{"compound": "Mn2Pd8Sb", "space_group": "C2/m", "method": "r²SCAN", "antimony 5p occupation number per atom": 3.2, "antimony 5p band centre (filled states only, Fermi level at zero) [eV]": -4.70}
{"compound": "La2Rh6B", "space_group": "Fm-3m", "method": "r²SCAN", "boron 2p occupation number per atom": 2.3, "boron 2p band centre (filled states only, Fermi level at zero) [eV]": -4.30}
{"compound": "V6AlSb", "space_group": "Pm-3", "method": "r²SCAN", "vanadium 3d occupation number per atom": 4.0, "vanadium 3d band centre (filled states only, Fermi level at zero) [eV]": -1.38, "aluminum 3p occupation number per atom": 2.6, "aluminum 3p band centre (filled states only, Fermi level at zero) [eV]": -2.49, "antimony 5s occupation number per atom": 1.4, "antimony 5s band centre (filled states only, Fermi level at zero) [eV]": -10.92}
{"compound": "C8H7N3O3S", "space_group": "P-1", "method": "r2SCAN+rVV10", "nitrogen 2p occupation number per atom": 2.9, "band center ε_2p − E_VBM of occupied N states [eV]": -5.19, "sulfur 3p occupation number per atom": 1.5, "band center ε_3p − E_VBM of occupied S states [eV]": -7.38}
{"compound": "Sr4AuBi2", "space_group": "R-3m", "method": "r2SCAN+rVV10", "gold 5d occupation number per atom": 9.9, "gold 5d band centre (filled states only, Fermi level at zero) [eV]": -4.88, "bismuth 6s occupation number per atom": 1.8, "bismuth 6s band centre (filled states only, Fermi level at zero) [eV]": -11.20, "bismuth 6p occupation number per atom": 4.8, "bismuth 6p band centre (filled states only, Fermi level at zero) [eV]": -2.55}
{"compound": "Mg2HfZn9", "space_group": "R-3m", "method": "r²SCAN", "hafnium 5d occupation number per atom": 3.8, "hafnium 5d band centre (filled states only, Fermi level at zero) [eV]": -2.17, "zinc 3d occupation number per atom": 10, "zinc 3d band centre (filled states only, Fermi level at zero) [eV]": -8.03}
{"compound": "Mg(ClO4)2·2H2O", "space_group": "C2/m", "method": "r2SCAN+rVV10", "hydrogen 1s occupation number per atom": 0.3, "band center ε_1s − E_VBM of occupied H states [eV]": -6.56, "chlorine 3p occupation number per atom": 1.4, "band center ε_3p − E_VBM of occupied Cl states [eV]": -7.27, "oxygen 2p occupation number per atom": 4.8, "band center ε_2p − E_VBM of occupied O states [eV]": -2.88}
{"compound": "GeSi2P4", "space_group": "P-42m", "method": "r²SCAN", "germanium 4s occupation number per atom": 1.3, "germanium 4s band centre (filled states only, Fermi level at zero) [eV]": -9.81, "germanium 4p occupation number per atom": 2.5, "silicon 3p occupation number per atom": 2.5, "phosphorus 3p occupation number per atom": 3.6, "phosphorus 3p band centre (filled states only, Fermi level at zero) [eV]": -3.59}
{"compound": "SrNiNpS3", "space_group": "Cmcm", "method": "r²SCAN", "nickel 3d occupation number per atom": 8.9, "band center ε_3d − E_VBM of occupied Ni states [eV]": -1.38, "neptunium 6d occupation number per atom": 2.4, "neptunium 5f occupation number per atom": 4.1, "band center ε_5f − E_VBM of occupied Np states [eV]": -1.15, "sulfur 3p occupation number per atom": 4.7}
{"compound": "ZrCuSiAs", "space_group": "P4/nmm", "method": "r²SCAN", "zirconium 4d occupation number per atom": 3.2, "zirconium 4d band centre (filled states only, Fermi level at zero) [eV]": -3.04, "copper 3d occupation number per atom": 9.7, "copper 3d band centre (filled states only, Fermi level at zero) [eV]": -3.70, "silicon 3p occupation number per atom": 2.8, "silicon 3p band centre (filled states only, Fermi level at zero) [eV]": -3.71}
{"compound": "PuAgCd", "space_group": "P-6m2", "method": "r²SCAN", "cadmium 4d occupation number per atom": 9.9, "cadmium 4d band centre (filled states only, Fermi level at zero) [eV]": -9.15}
{"compound": "Cr2MnSi", "space_group": "Immm", "method": "r²SCAN", "chromium 3d occupation number per atom": 5.2, "chromium 3d band centre (filled states only, Fermi level at zero) [eV]": -2.65, "manganese 3d occupation number per atom": 6.1, "manganese 3d band centre (filled states only, Fermi level at zero) [eV]": -2.09, "silicon 3p occupation number per atom": 2.9, "silicon 3p band centre (filled states only, Fermi level at zero) [eV]": -4.69}
{"compound": "Ba6Si2Bi", "space_group": "Immm", "method": "r²SCAN", "bismuth 6p occupation number per atom": 4.9, "bismuth 6p band centre (filled states only, Fermi level at zero) [eV]": -1.95}
{"compound": "CuCo4GaSe8", "space_group": "F-43m", "method": "r²SCAN", "copper 3d occupation number per atom": 9.7, "band center ε_3d − E_VBM of occupied Cu states [eV]": -2.34, "cobalt 3d occupation number per atom": 7.7, "band center ε_3d − E_VBM of occupied Co states [eV]": -1.79, "gallium 4s occupation number per atom": 1.1, "band center ε_4s − E_VBM of occupied Ga states [eV]": -7.85}
{"compound": "Sc6SbAs2S3", "space_group": "C2/m", "method": "r²SCAN", "arsenic 4s occupation number per atom": 1.6, "arsenic 4s band centre (filled states only, Fermi level at zero) [eV]": -11.59, "arsenic 4p occupation number per atom": 4.1, "arsenic 4p band centre (filled states only, Fermi level at zero) [eV]": -3.41, "sulfur 3p occupation number per atom": 4.8, "sulfur 3p band centre (filled states only, Fermi level at zero) [eV]": -5.39}
{"compound": "LiGd2RuO6", "space_group": "P2_1/c", "method": "r²SCAN", "oxygen 2p occupation number per atom": 4.9, "band center ε_2p − E_VBM of occupied O states [eV]": -2.70}
{"compound": "Ca8Au2Bi", "space_group": "C2/m", "method": "r²SCAN", "gold 5d occupation number per atom": 9.8, "gold 5d band centre (filled states only, Fermi level at zero) [eV]": -4.95, "bismuth 6s occupation number per atom": 1.9, "bismuth 6s band centre (filled states only, Fermi level at zero) [eV]": -11.04, "bismuth 6p occupation number per atom": 4.9, "bismuth 6p band centre (filled states only, Fermi level at zero) [eV]": -2.62}
{"compound": "Ba2Ge5Si3O18", "space_group": "P-6", "method": "r²SCAN", "barium 5p occupation number per atom": 5.9, "band center ε_5p − E_VBM of occupied Ba states [eV]": -10.37, "germanium 4s occupation number per atom": 0.5, "band center ε_4s − E_VBM of occupied Ge states [eV]": -7.75, "germanium 4p occupation number per atom": 1.0, "band center ε_4p − E_VBM of occupied Ge states [eV]": -4.53}
{"compound": "RbHgAuSe2", "space_group": "P2/c", "method": "r2SCAN+rVV10", "selenium 4p occupation number per atom": 4.9, "band center ε_4p − E_VBM of occupied Se states [eV]": -2.62}
{"compound": "Rb3(AsF6)Cl2", "space_group": "C2/m", "method": "r²SCAN", "rubidium 4p occupation number per atom": 6.0, "band center ε_4p − E_VBM of occupied Rb states [eV]": -8.75, "arsenic 4s occupation number per atom": 0.6, "band center ε_4s − E_VBM of occupied As states [eV]": -10.98, "arsenic 4p occupation number per atom": 0.9, "band center ε_4p − E_VBM of occupied As states [eV]": -7.12}
{"compound": "La6Co2Ru", "space_group": "C2/m", "method": "r²SCAN", "ruthenium 4d occupation number per atom": 7.4, "ruthenium 4d band centre (filled states only, Fermi level at zero) [eV]": -2.07}
{"compound": "SrInTaO5", "space_group": "C2/c", "method": "r²SCAN", "indium 5s occupation number per atom": 0.5, "band center ε_5s − E_VBM of occupied In states [eV]": -4.91, "indium 5p occupation number per atom": 0.7, "band center ε_5p − E_VBM of occupied In states [eV]": -2.95, "tantalum 5d occupation number per atom": 2.3, "band center ε_5d − E_VBM of occupied Ta states [eV]": -3.47}
{"compound": "Y3Mg2Zn2", "space_group": "C2/m", "method": "r²SCAN", "yttrium 4d occupation number per atom": 2.6, "yttrium 4d band centre (filled states only, Fermi level at zero) [eV]": -1.27, "zinc 3d occupation number per atom": 9.9, "zinc 3d band centre (filled states only, Fermi level at zero) [eV]": -7.13}
{"compound": "Ni8RhIr2", "space_group": "C2/m", "method": "r²SCAN", "nickel 3d occupation number per atom": 8.7, "nickel 3d band centre (filled states only, Fermi level at zero) [eV]": -2.31, "rhodium 4d occupation number per atom": 8.4, "rhodium 4d band centre (filled states only, Fermi level at zero) [eV]": -3.08, "iridium 5d occupation number per atom": 8.0, "iridium 5d band centre (filled states only, Fermi level at zero) [eV]": -3.64}